With HISS, we obtain for oxygen vacancy near the a-HfO2/a-SiO2 interface (z = 0.8 Å into amorphous SiO2, with z = 0 at interface 1) (remark: one site in one model; shallow levels aren't counted; a nearby site is lower; a lower state of another sort isn't counted; includes a wider rearrangement of the stack) an equilibrium charge state for E_F = E_VBM of a-HfO2 of 2 e and a stable charge state with the Fermi level at the conduction band minimum of a-HfO2 of -2 e.